HSE06 run on tetragonal MgIn₂SnAs₄ (I4̄2m), +1.5% biaxial (001) strain at constant perpendicular cell length finished: lowest Γ-point phonon frequency excluding acoustic modes (imaginary reported as negative) = 65.45 1/cm
PBEsol run on tetragonal copper nitroprusside (FeCuC₅N₆O), under biaxial strain of -1.2% in the (001) plane finished: lowest Γ-point phonon frequency excluding acoustic modes (imaginary reported as negative) = -26.18 1/cm
PBEsol run on trigonal Li₂RhO₂F (P3̄m1) finished: lowest Γ-point phonon frequency excluding acoustic modes (imaginary reported as negative) = 111.5 1/cm, average ε_∞ = 5.253, zero-frequency electronic refractive index (directional average) = 2.292, birefringence Δn (n_e − n_o) = -0.766
r2SCAN run on CdSc2Ag (P4/mmm) finished: lowest Γ-point phonon frequency excluding acoustic modes (imaginary reported as negative) = 82.35 1/cm
r2SCAN run on orthorhombic Tl₂H₂I₃Br (Fmm2), under biaxial strain of -1% in the (001) plane finished: lowest Γ-point phonon frequency excluding acoustic modes (imaginary reported as negative) = 19.95 1/cm
EAM (force field) run on trigonal Ti₃MoAl₂ (P3̄m1) finished: lowest Γ-point phonon frequency excluding acoustic modes (imaginary reported as negative) = 100.8 1/cm
MACE-MPA-0+D3(BJ) (machine-learned potential) run on In3GaTe4 (R3m) finished: lowest Γ-point phonon frequency excluding acoustic modes (imaginary reported as negative) = 17.39 1/cm
PBEsol run on tetragonal RbVSe₂ (I4̄m2) finished: lowest Γ-point phonon frequency excluding acoustic modes (imaginary reported as negative) = 70.71 1/cm
PBEsol run on rhombohedral SrAu₃ (R3̄m) finished: lowest Γ-point phonon frequency excluding acoustic modes (imaginary reported as negative) = 37.57 1/cm, ρ_ph(300 K) in the ab plane = 19.82 uOhm cm, phonon contribution to the c-axis resistivity at 300 K = 103.4 uOhm cm, dimensionless electron–phonon coupling λ_el-ph = 0.726, electron MFP at 300 K = 6.239 nm
SevenNet-l3i5 (machine-learned potential) run on tetragonal Ti₂Cu₄Ni₂B (I4/mmm) finished: lowest Γ-point phonon frequency excluding acoustic modes (imaginary reported as negative) = -121.3 1/cm
HSE06 run on tetragonal MoIrGeSi (P4mm) finished: lowest Γ-point phonon frequency excluding acoustic modes (imaginary reported as negative) = 46.28 1/cm
MEAM (force field) run on cubic Co₃Ni (Pm3̄m), at 4.5 GPa finished: lowest Γ-point phonon frequency excluding acoustic modes (imaginary reported as negative) = 215.2 1/cm
rVV10 run on rhombohedral HfSTe (R3̄m) finished: lowest Γ-point phonon frequency excluding acoustic modes (imaginary reported as negative) = 17.71 1/cm
PBEsol run on rhombohedral CdAl₄P₄Te (R3m), -2% [112̄0] uniaxial strain finished: lowest Γ-point phonon frequency excluding acoustic modes (imaginary reported as negative) = 25.94 1/cm
r²SCAN+D3(BJ) run on Y2TeH4 (R-3m) finished: lowest Γ-point phonon frequency excluding acoustic modes (imaginary reported as negative) = 110.4 1/cm, average ε_∞ = 8.329, zero-frequency electronic refractive index (directional average) = 2.886
r²SCAN+rVV10 run on monoclinic Sn₂OH₂ (C2/m) finished: lowest Γ-point phonon frequency excluding acoustic modes (imaginary reported as negative) = 42.69 1/cm